DFT results

Calculations on regular silicon-oxygen bond near the interface of amorphous SiO2 on amorphous InGaZnO4 (0.4 Å into the amorphous InGaZnO4 from interface 1, total charge 0, reaction: Si-O + H2S → Si-SH + H-O) with RPBE (remark: one path at one site in one model; not checked against measurements) yield an energy of the initial state relative to the neutral site alone and H2S in the gas of 2.20 eV, an energy of the transition state relative to the neutral site alone and H2S in the gas of 5.35 eV and an energy of the final state relative to the neutral site alone and H2S in the gas of 3.60 eV.